Calculated properties

Pd8InBi2 [Immm] by r²SCAN => formation enthalpy -0.33 eV per atom